Computed values

When the (112) surface of Hf2Ge [I4/mcm] is calculated with r²SCAN, the surface energy σ is 2.12 J/m2.